Simulation summary

Within HSE06 on r²SCAN geometries, an In atom (neighbours O at 2.02, 2.07, 2.08 and 2.10 Å; nearest metal Zn at 3.20 Å; 4.49 Å from the defect) at an O vacancy holding one H (charge 0; as H on metal; the missing O was bonded to 1 In and 2 Zn; nearest metals Zn at 1.3 Å, Zn at 2.1 Å, In at 2.1 Å, Ga at 3.1 Å and Zn at 3.7 Å) in amorphous InGaZnO4 of low density (5.53 g/cm³) (remark: a learned potential made the glass; it may ionize in a larger cell; this form is never the stable one in HSE06) is found to have a spin-up minus spin-down s-electron count in the atomic PAW sphere of 0.004 electrons, an atomic p spin population (PAW sphere) of 0.001 electrons and a net spin of d character in the atom's projector augmented-wave sphere of 0.000 electrons.